When Nb2YLaO8 (space group I-4) is calculated with AM05 (remark: doubtful), the hole mass (harmonic mean over directions) is 1.937 m_e.